compound; symmetry; method; formation enthalpy [eV per atom]
C9H13Cl2NO2; P21; r2SCAN+rVV10; -0.3
Ni4V2ZrAs4; Pm; r2SCAN; -0.6
AuBa3; P4/mmm; r2SCAN; -0.4
Zn3PdY3Ge2; P-62m; r2SCAN; -0.8
CaY2InO; P4/mmm; r2SCAN; -1.6
Sn3Mg2La2; C2/m; r2SCAN; -0.6
ScMgZn; P63/mmc; r2SCAN; -0.3
Zn2Ti2SnO7; Cmc21; r2SCAN; -2.3
SnTa3S8; P63mc; r2SCAN; -1.0
In5Rh; I4/mcm; r2SCAN; -0.3
CrNa2SbTe4; P2/m; r2SCAN+rVV10; -0.6
CeGa3B4O12; R32; r2SCAN+U; -2.7
MgIr4Ge6; I-42m; r2SCAN; -0.4
Cs2HgZn2Cl6; P-1; r2SCAN+rVV10; -1.6
C10H10BrNS; P-1; r2SCAN+rVV10; 0.0
In3Pd12Mo; P4/mmm; r2SCAN; -0.4
Co2MgLa2; Immm; r2SCAN; 0.1
CaB2S4; P21/c; r2SCAN; -1.0
PbBiMnO6; P-31c; r2SCAN; -1.3
PaY2Na3Se6; C2/m; r2SCAN+rVV10; -1.8
Ru2Ge; Pnma; r2SCAN; -0.1
InAu6Y2; C2/m; r2SCAN; -0.7
C4H14Li2O12P4; C2/c; r2SCAN+rVV10; -1.3
Ga9Ni2Y3; Immm; r2SCAN; -0.6